Calculated properties

Compound & Space group & System & Method & Remark & Specific surface energy [J m⁻²] \\
\hline
monoclinic Ge$_{5}$P$_{12}$S$_{5}$ & Pm & (001) face & r2SCAN+rVV10 & - & 0.2 \\
trigonal Th$_{2}$Pa$_{2}$O$_{9}$ & P$\bar{3}$m1 & (01$\bar{1}$2) face & r²SCAN & - & 1.0 \\
orthorhombic Sc$_{4}$As$_{3}$Te & Cmmm & (010) face & r²SCAN & - & 0.6 \\
hexagonal Mg$_{2}$Au & P6$_{2}$22 & (11$\bar{2}$0) face & r²SCAN & perhaps lowered by a distortion & 0.8 \\
monoclinic Cs$_{2}$Bi$_{2}$V$_{2}$WO$_{12}$ & C2/c & (010) face & r²SCAN & - & 0.3 \\
B3O2F5 & P21 & (001) surface & r²SCAN & - & 0.0 \\
cubic RbBaYWO$_{6}$ & F$\bar{4}$3m & (100) face & r²SCAN & - & 1.1 \\
Zr3BeB5 & P-62m & (11-21) surface & r²SCAN & - & 2.9 \\
chalcopyrite MgSnSb$_{2}$ & - & (100) face & r²SCAN & - & 0.5 \\
tetragonal Lu$_{2}$BC$_{2}$ & I4/mmm & (110) face & GGA-PBEsol & - & 1.4 \\
Li3Ni7TiO11 & P1 & (01-1) surface & r²SCAN & - & 1.4 \\
Dy2WO6 & C2/c & (001) surface & r²SCAN & - & 1.2 \\
trigonal CaLuCuZn$_{3}$As$_{4}$ & P3m1 & (01$\bar{1}$3) face & r²SCAN & - & 0.6 \\
rhombohedral Cu$_{3}$Mg$_{2}$SbO$_{6}$ & R$\bar{3}$c & (10$\bar{1}$1) face & r²SCAN & may be polar & 1.4 \\
ErScZr2Ru4 & P4mm & (101) surface & r²SCAN & - & 2.4 \\
triclinic Sn$_{8}$Si$_{4}$TeSe$_{5}$S$_{10}$ & P1 & (10$\bar{1}$) face & r²SCAN & - & 0.1 \\